- Zr2S [P63/mmc], Hf substituting for Zr, 1 in 16: GFN1-xTB (tight binding) (remark: doubtful: the cell isn't fully relaxed) density of states within about 0.4 eV of the Fermi level 4.166 states/eV per atom
- Co4Ag5Cu3 [#156], Fe substituting for Cu (site 3 of 3), 11.1% Fe substitution: r²SCAN+rVV10 density of states within about 0.4 eV of the Fermi level 0.542 states/eV per atom, spin polarisation near the Fermi level -51.00 %, net spin moment of the cell 25.65 μB, largest spin moment on one atom 3.112 μB
- B2 IrAl [Pm-3m]: r²SCAN+SOC density of states within about 0.4 eV of the Fermi level 0.299 states/eV per atom
- NiTa2S6, neutral S vacancy (next to 1 Ni) in a sheet, 27-atom cell: AM05 density of states within about 0.4 eV of the Fermi level 0.291 states/eV per atom, spin polarisation near the Fermi level 0.32 %, largest spin moment on one atom 0.365 μB
- Ge2C [#141], neutral Ge interstitial, 30-atom host supercell: HSE density of states within about 0.4 eV of the Fermi level 0.077 states/eV per atom
- Mg3LaAl8 [#156], Ge substituting for Al (site 1 of 4), 12.5% Ge substitution: optB88-vdW density of states within about 0.4 eV of the Fermi level 0.450 states/eV per atom
- BaRhB [#129], Pd substituting for Rh, 1/8 substitution: HSE density of states within about 0.4 eV of the Fermi level 0.465 states/eV per atom
- BaNb4O6 [P4/mmm], Pb substituting for Nb (5-fold site), 6.25% Pb: GGA-PBEsol density of states within about 0.4 eV of the Fermi level 0.245 states/eV per atom
- SrRuZnP [#129], neutral vacant Sr site, 32-atom host supercell: HSE density of states within about 0.4 eV of the Fermi level 0.353 states/eV per atom
- Cu7Al [#225]: BEEF-vdW density of states within about 0.4 eV of the Fermi level 0.287 states/eV per atom
- SrPuO4 [R-3m], Ta substituting for Pu, 25% Ta: GGA-PBEsol (remark: doubtful) density of states within about 0.4 eV of the Fermi level 0.429 states/eV per atom, spin polarisation near the Fermi level 99.36 %
- NiAs-type AlAs, Se substituting for Al, 1/18 substitution: optB88-vdW density of states within about 0.4 eV of the Fermi level 0.241 states/eV per atom
- Zr4Ru7Si6 [#229], Hf substituting for Zr, 1/8 substitution: HSEsol density of states within about 0.4 eV of the Fermi level 0.314 states/eV per atom
- V6TeSe [#200]: GGA-PBEsol density of states within about 0.4 eV of the Fermi level 0.635 states/eV per atom, shear modulus (Hill average) 110.4 GPa, Young's modulus (Hill average) 278.6 GPa, highest zone-centre vibration of the computed cell 307.3 cm⁻¹, energy of mixing from V3Te and V3Se in the Pm-3n structure 24.92 meV/atom, Poisson's ratio (Hill average) 0.262
- V3SnO8 [#1], Ga substituting for vanadium (site 3 of 3), 1/9 substitution: GGA-PBEsol (remark: doubtful: it relaxed to a cell whose proportions differ from the given one's by over 8%) density of states within about 0.4 eV of the Fermi level 0.342 states/eV per atom, spin polarisation near the Fermi level 74.60 %, net spin moment of the cell 7 μB, largest spin moment on one atom 0.994 μB
- TaSi2 [#151], Cr substituting for Ta, 1/9 substitution: GAM density of states within about 0.4 eV of the Fermi level 0.334 states/eV per atom
- Sr3LaTaAl3O12 [#38], Sn substituting for Al (site 2 of 2), 1/6 substitution: TM density of states within about 0.4 eV of the Fermi level 0.320 states/eV per atom
- V5Se2S2 [C2/m], neutral V vacancy (next to 2 S, 2 Se and 8 V), 27-atom cell: r²SCAN density of states within about 0.4 eV of the Fermi level 0.713 states/eV per atom
- Hf5Co2Pt [#69], Au substituting for Pt, 1/4 substitution: GGA-PBEsol density of states within about 0.4 eV of the Fermi level 1.079 states/eV per atom
- Ru2CuAl3 [#129]: GGA-PBEsol density of states within about 0.4 eV of the Fermi level 0.337 states/eV per atom, shear modulus (Hill average) 94.73 GPa, Young's modulus (Hill average) 243.4 GPa, elastic constant C11 345.6 GPa, elastic constant C12 86.97 GPa, elastic constant C13 133.0 GPa
- VNbO4 [#187], neutral vacant Nb site, 24-atom host supercell: HSE06+D3(BJ) density of states within about 0.4 eV of the Fermi level 0.124 states/eV per atom, spin polarisation near the Fermi level -59.50 %, net spin moment of the cell 5.1 μB, largest spin moment on one atom 0.973 μB
- Sr2CoPdN [P4/mmm], Ba substituting for Sr, 1 in 12: HSE density of states within about 0.4 eV of the Fermi level 0.315 states/eV per atom
- SrAu3Si2 [#2], Ga substituting for Si (6-fold site), 1/8 substitution: r²SCAN density of states within about 0.4 eV of the Fermi level 0.347 states/eV per atom
- Mo3B2 [#127], Mg substituting for Mo (6-fold site), 8.33% Mg substitution: r²SCAN density of states within about 0.4 eV of the Fermi level 0.438 states/eV per atom
- MoIr2Al [P4/mmm]: SG4 density of states within about 0.4 eV of the Fermi level 0.379 states/eV per atom
- MnB2 [#191], W substituting for Mn, 1/8 substitution: HSE (remark: not the ground state) density of states within about 0.4 eV of the Fermi level 0.211 states/eV per atom, spin polarisation near the Fermi level 35.41 %, net spin moment of the cell 22.28 μB, largest spin moment on one atom 3.440 μB
- ZrTa7C4 [#156]: r²SCAN density of states within about 0.4 eV of the Fermi level 0.352 states/eV per atom, shear modulus (Hill average) 141.5 GPa, Young's modulus (Hill average) 357.4 GPa, energy of mixing from Ta2C and Zr2C in the P-3m1 structure 16.81 meV/atom, Poisson's ratio (Hill average) 0.263, longitudinal speed of sound in a polycrystal 5.661 km/s
- Mn2FeCoAl2 [#99]: DFT-LDA density of states within about 0.4 eV of the Fermi level 0.837 states/eV per atom, spin polarisation near the Fermi level -0.99 %, largest spin moment on one atom 1.902 μB
- Ti3VC2N2 [#8], neutral B interstitial, 32-atom host supercell: HSE density of states within about 0.4 eV of the Fermi level 0.277 states/eV per atom
- Ag2GaGeTe4 [#82], Fe substituting for Ga, 1/4 substitution: r²SCAN+rVV10 density of states within about 0.4 eV of the Fermi level 0.277 states/eV per atom, spin polarisation near the Fermi level -9.28 %, net spin moment of the cell 2.173 μB, largest spin moment on one atom 3.198 μB
- Hf2Cr3Si [#194]: MN12-SX density of states within about 0.4 eV of the Fermi level 0.616 states/eV per atom
- Ba4Ga3Ge [#25], neutral vacant Ge site, 32-atom host supercell: GGA-PBEsol density of states within about 0.4 eV of the Fermi level 0.948 states/eV per atom